DFT results

DFT (r2SCAN) run on monoclinic Na3Sr(CO3)(PO4) [P21, monoclinic] finished: mh* (20° from a*) = 3.1 mₑ, hole mass along an axis tilted 10° from [10−1] = 5.2 mₑ, mh* (∥ b) = 28 mₑ